{"formula": "reaction cyclo[C(CH2CH3)CH(O)CHCHCHCH]* → PhEt* + O* on Ru(10-11)", "case": "PhEt: ethylbenzene", "xc": "harmonic transition-state theory on rev-vdW-DF2", "remark": "this method missed its lab check on barriers", "log10 of the rate constant of the forward reaction in s⁻¹ at 200 °C": 8.2, "log10 of the rate constant of the forward reaction in s⁻¹ at 300 °C": 9.1, "log10 of the rate constant of the forward reaction in s⁻¹ at 400 °C": 9.7, "base-10 logarithm of the per-site reverse rate constant in s⁻¹ at 300 °C and unit coverages": -2.6}
{"formula": "the reaction NH3* → NH2* + H* on Mo(110) precovered with 3.6 Br per nm²", "case": "1.12 nm² cell", "xc": "harmonic transition-state theory on RPBE//rev-vdW-DF2", "log10 of the rate constant of the forward reaction in s⁻¹ at 200 °C": 4.9, "log10 of the rate constant of the forward reaction in s⁻¹ at 300 °C": 6.2, "log10 of the rate constant of the forward reaction in s⁻¹ at 400 °C": 7.1, "base-10 logarithm of the per-site reverse rate constant in s⁻¹ at 300 °C and unit coverages": 0.4}